Simulation summary

Formula	Space group	System	Theory	Result	experimental value
In4GaB2As7	Imm2, #44	-	DFT-r2SCAN	lattice constant a 3.975 Å; lattice constant b 28.32 Å; lattice constant c 5.670 Å	-
Zn5S2SeTe2	R3m, #160	-	DFT-HSE06	lattice constant a 4.084 Å; lattice constant c 50.05 Å; density 4.997 g/cm³; mean distance to the nearest neighbour 2.454 Å; shortest distance between two atoms 2.339 Å	-
MnTi2O4	I41/amd, #141	-	DFT-PBEsol	lattice constant a 5.979 Å; lattice constant c 8.456 Å	-
zinc silicate-V	-	Ni_Si, 1 of 4 replaced	DFT-r2SCAN	lattice constant a 5.751 Å; lattice constant b 11.59 Å; lattice constant c 8.415 Å; mean distance from the doped site to its 4 nearest neighbours 1.839 Å; change in volume per atom 1.382 %	-
L10 iron platinum	-	-	DFT-r2SCAN	lattice constant a 2.736 Å; lattice constant c 3.718 Å	a = 2.719, c = 3.722 Å (ordered FePt, small tetragonal cell)
Cu3GaAl2Se6	C2, #5	Sn_Al (site 1 of 3), 1 of 8 replaced	DFT-r2SCAN	lattice constant a 7.957 Å; lattice constant b 11.16 Å; lattice constant c 12.57 Å; mean distance from the doped site to its 4 nearest neighbours 2.693 Å; change in volume per atom 1.751 %	-
tetragonal WO3	P4/ncc	Rh substituting for W, 1 in 8	DFT-r2SCAN	lattice constant a 5.205 Å; lattice constant c 7.919 Å; mean distance from the doped site to its 5 nearest neighbours 1.880 Å; change in volume per atom -0.959 %	-
Na12Np4O15N	Cmm2	-	DFT-PBEsol	lattice constant a 9.673 Å; lattice constant b 13.19 Å; lattice constant c 6.587 Å	-
Ru11Rh3	P3m1	Cu substituting for Rh (site 2 of 3), 16.7% Cu	DFT-r2SCAN	lattice constant a 2.703 Å; lattice constant c 29.87 Å; mean distance from the doped site to its 12 nearest neighbours 2.667 Å; change in volume per atom -0.381 %	-
SrRh6Sb3As	P-6m2	-	DFT-r2SCAN	lattice constant a 7.514 Å; lattice constant c 3.988 Å	-
Pd5BiSe2	I4/mmm, #139	-	r2SCAN+D3(BJ)	lattice constant a 4.173 Å; lattice constant c 17.20 Å; density 9.965 g/cm³; mean distance to the nearest neighbour 2.568 Å; mean spacing of the layers 8.602 Å	-
alpha-zinc phosphide	P42/nmc, #137	Sb_P (site 1 of 3), 1 of 16 replaced	DFT-r2SCAN	lattice constant a 8.086 Å; lattice constant c 11.40 Å; mean distance from the doped site to its 4 nearest neighbours 2.564 Å; change in volume per atom 1.941 %	-
CsCl-type NiMn	-	Pb_Ni, 1 of 16 replaced	DFT-r2SCAN	lattice constant a 2.958 Å; mean distance from the doped site to its 8 nearest neighbours 2.692 Å; change in volume per atom 4.012 %	-
Co2AgCu	Cm, #8	-	DFT-r2SCAN	lattice constant a 4.532 Å; lattice constant b 2.616 Å; lattice constant c 8.694 Å	-
YGeBi	Cmcm, #63	-	DFT-r2SCAN	lattice constant a 4.445 Å; lattice constant b 16.65 Å; lattice constant c 4.160 Å; density 7.993 g/cm³; mean distance to the nearest neighbour 2.942 Å; shortest distance between two atoms 2.643 Å	-
Zr4AuIn3	P4/mmm, #123	-	DFT-r2SCAN	lattice constant a 3.134 Å; lattice constant c 17.33 Å	-
GdSbO4	P2/c, #13	-	DFT-PBEsol	lattice constant a 5.199 Å; lattice constant b 5.541 Å; lattice constant c 5.372 Å; density 7.428 g/cm³; mean distance to the nearest neighbour 2.020 Å; β of the conventional cell 97.66 °	-
HfGeO4	I41/a	Ru substituting for Hf, 12.5% Ru	DFT-HSE06	lattice constant a 4.841 Å; lattice constant c 10.52 Å; mean distance from the doped site to its 8 nearest neighbours 2.196 Å; change in volume per atom -0.380 %	-
AlMoCN	P3m1, #156	-	DFT-r2SCAN	lattice constant a 3.121 Å; lattice constant c 5.607 Å	-
Y3BiO6	R-3, #148	In_Y, 1 of 12 replaced	DFT-HSE06	lattice constant a 9.642 Å; lattice constant c 11.42 Å; mean distance from the doped site to its 6 nearest neighbours 2.268 Å; change in volume per atom -0.806 %	-
coesite (silicon dioxide)	C2/c, #15	Bi_Si (site 2 of 2), 1 of 8 replaced	DFT-r2SCAN	lattice constant a 7.198 Å; lattice constant b 12.55 Å; lattice constant c 7.209 Å; mean distance from the doped site to its 4 nearest neighbours 2.099 Å; change in volume per atom 4.661 %	-
LaRh2Zn3	P6/mmm, #191	-	DFT-PBEsol	lattice constant a 5.353 Å; lattice constant c 4.113 Å	-
BaPt3As	C2/c, #15	-	DFT-r2SCAN	lattice constant a 6.398 Å; lattice constant b 10.76 Å; lattice constant c 5.921 Å	-
WPdNi6	P4/mmm, #123	-	DFT-PBEsol	lattice constant a 3.587 Å; lattice constant c 7.150 Å	-